Simulation summary

B2 MnRh
functional: DFT-r2SCAN
remark: the magnetic order is undecided
total magnetic moment per atom: 0.00 Bohr magnetons per atom